amorphous In-Ga-Zn-O (In:Ga:Zn = 1:1:2), H atom (neighbours Zn at 1.76 Å (which has 3 O), In at 2.02 Å (5 O), In at 2.37 Å (5 O); nearest O at 2.66 and 2.77 Å) at an O vacancy holding two H (charge +2; as one H on metal and a hydroxyl; the missing O was bonded to 2 In and 2 Zn; nearest metals Zn at 1.9 Å, In at 2.2 Å, In at 2.5 Å, Zn at 2.6 Å and Ga at 3.3 Å) | HSE06 on r²SCAN geometries (remark: such values missed their lab check, which had only other elements; a learned potential made the glass) | C_Q (e²qQ/h) of ²H 0.039 MHz | electric field gradient asymmetry parameter 0.19